DFT results

Ca<sub>5</sub>Pb<sub>4</sub>Al [P4/mmm, no. 123] by M06-SX → D(E) averaged from about 0.2 eV below to about 0.2 eV above E<sub>F</sub> 0.264 states/eV per atom
Sn2Si4GeC [Pm] by r2SCAN → D(E) averaged from about 0.2 eV below to about 0.2 eV above E<sub>F</sub> 0.082 states/eV per atom
Mg4Co2NiZn [R-3m] by r2SCAN → D(E) averaged from about 0.2 eV below to about 0.2 eV above E<sub>F</sub> 0.493 states/eV per atom, spin polarization P close to the Fermi level -35.85 %, Voigt–Reuss–Hill shear modulus 45.50 GPa, aggregate Young's modulus Y (VRH) 111.7 GPa, C<sub>11</sub> 145.9 GPa, C<sub>12</sub> 38.38 GPa
BaScCoO<sub>6</sub> [P312, no. 149] by r2SCAN → D(E) averaged from about 0.2 eV below to about 0.2 eV above E<sub>F</sub> 0.537 states/eV per atom, spin polarization P close to the Fermi level -100 %, largest local spin magnetic moment μ<sub>spin</sub> 1.582 μB